Calculated properties

At the r2SCAN+rVV10 level, Ta6/Ru(0001) (most stable isomer lying flat on the surface) shows a shortest intracluster Ta–Ta distance of 2.76 angstrom, a nearest-neighbour distance to surface Ru of 2.36 angstrom, a Σq_Bader over the cluster atoms of 3.70 e, a total Hirshfeld spin moment of the cluster of 0.3 μ_B and a cluster–support adhesion energy, E_adh (gas-phase cluster fixed in the adsorbed geometry as reference, positive for binding) of 29.98 eV.
According to r2SCAN+rVV10//rev-vdW-DF2, the reaction AlH(iPr-amd)* → AlH* + iPr-amd* on Cu(111) (iPr-amd: N,N'-diisopropylacetamidinate) (remark: this method puts whole depositions too far uphill) has a reaction energy for separately adsorbed reactants and products of 1.47 eV.
At the B2GP-PLYP-D3(BJ)//ωB97X-D3(BJ) level, gaseous GeMeCl3 (name: trichloro(methyl)germane) (remark: not checked against measurements) shows an ionization energy without geometry relaxation of 11.38 eV, an ionization energy (adiabatic) of 10.70 eV, an EA (adiabatic) of 1.19 eV and an anion VDE of 3.03 eV.
According to DFT (LDA), Ce-doped polar orthorhombic Hf0.5Zr0.5O2 (Pca2₁) with Ce on 6.25% of cation sites (film orientation (111), biaxial strain 0%, one Hf15Zr15Ce2O64 SQS, switching path: uniform, via Pbcm, oxygen through the cation planes) (remark: the same calculation in r2SCAN+rVV10 missed its lab check; real films switch at far lower fields) has an E_c (intrinsic, max. path slope, forward) of 16.7 MV/cm and an intrinsic coercive field from max. dE/dP along the path, backward switching of 17.0 MV/cm.
At the r2SCAN+rVV10 level, the antipolar Pbca phase of Hf0.5Zr0.5O2 with Ga substituted on 6.25% of the cation sites and 1.56% of the O sites vacant for charge compensation (lattice-matched to the polar phase's (111) plane under -3% biaxial strain, own minimum-energy orientation, cation disorder from a single Hf15Zr15Ga2O63 SQS) shows an effective coordination number of O of 3.4 and a mean bond length at O sites of 2.107 angstrom.
At the r2SCAN+rVV10 level, the reaction OH* + MeSO3H → O3SMe* + H2O (surface group's replacement) on hydroxylated m-HfO2(-111) with 2.3 terminal and 2.3 bridging OH groups per nm² (1.31 nm² surface cell) (remark: not checked against measurements; no saddle was found; the barrier from the intact adsorbed state is unknown) shows an activation barrier from the start of the path of 0.00 eV and an overall energy barrier including desorption (largest rise from any state to a later one) of 1.33 eV.
According to transition-state theory with Eckart tunneling on r2SCAN-D4//ωB97X-D3(BJ), the gas-phase oxygen transfer Ru(chd)(CO)2 + N2O → RuO(chd)(CO)2 + N2 (chd: 1,3-cyclohexadiene) (remark: the same calculation in ωB97M-V missed its lab check on rates; a lower saddle may exist) has a common logarithm of the high-pressure limiting rate coefficient in cm³ molecule⁻¹ s⁻¹ at 100 °C of -27.0, a common logarithm of the high-pressure limiting rate coefficient in cm³ molecule⁻¹ s⁻¹ at 200 °C of -24.1, a common logarithm of the high-pressure limiting rate coefficient in cm³ molecule⁻¹ s⁻¹ at 300 °C of -22.2 and a common logarithm of the high-pressure limiting rate coefficient in cm³ molecule⁻¹ s⁻¹ at 400 °C of -20.9.
At the HISS level, the point defect Ru_Al in sapphire (aluminum(III) oxide) (N↑ − N↓ equivalent to 1 μB at q = -2 and 2 μB at q = -3, higher-lying local minimum at q = -2) (remark: one charge is never the lowest (negative U)) shows an offset ΔQ of the potential energy curve minima for charge states -2 and -3 of 3.88 amu^½ Å and a largest atomic displacement between the -2 and -3 charge states of 0.31 angstrom.